DFT results

Task: estimate the DFT (r2SCAN) result for rhombohedral Nb2V3Fe (#166) (-1.5% biaxial strain in the (0001) plane).
Answer: ε_⊥ (normal to the (0001) plane) 1.630 %

Q: What does HISS give for VCu3 (Pm-3m) (on the lattice of VIr3)?
A: The calculated bandgap energy is 0.00 eV.

Q: What does r2SCAN+SOC give for Hg2AuCu (P4/mmm)?
A: The density of states within about 0.4 eV of the Fermi energy is 0.281 states/eV per atom.

Task: estimate the SevenNet-l3i5 (machine-learned potential) result for trigonal Pt2NiSi6 (#164) (remark: without LO-TO splitting).
Answer: highest-frequency Γ mode without LO–TO splitting 324 cm⁻¹